DFT results

## GaAs:Cd (F-43m, N_Cd = 8.1×10²⁰ cm⁻³, 3.7% of Ga sites), periodic array of neutral dopants, at the undoped r2SCAN lattice, no spin-orbit coupling
DFT (r2SCAN) results
remark: not checked against measurements
εv − εF: 0.243 eV
E_CBM − EF: 1.073 eV

## InP:Cd (F-43m, N_Cd = 6.1×10²⁰ cm⁻³, 3.12% of In sites), periodic array of neutral dopants, at the undoped r2SCAN+rVV10 lattice, no spin-orbit coupling
DFT (r2SCAN) results
remark: not checked against measurements
penetration of the Fermi level into the valence band of the impurity-free host with as many holes in a uniform negative background: 0.175 eV

## 2H-MoS2:Ta (P63/mmc, [Ta] = 7.7×10²⁰ cm⁻³, 4.17% of Mo sites), bulk layered crystal, periodic array of neutral dopants, at the undoped r2SCAN+rVV10 lattice, no spin-orbit coupling
LAK on r2SCAN+rVV10 geometries results
remark: not checked against measurements
εv − εF: 0.354 eV
E_CBM − EF: 1.389 eV

## 3C-SiC crystal (F-43m) with 1.5×10²¹ gallium atoms per cubic centimeter incorporated on 3.12% of its silicon sites, periodic array of neutral dopants, at the undoped r2SCAN lattice, no spin-orbit coupling
LAK on r2SCAN geometries results
remark: not checked against measurements
E_VBM − EF (pristine host, rigid bands, equal hole concentration): 0.163 eV
D(EF) for rigid bands of the pure host at matched hole density: 1.3e+22 per eV per cm³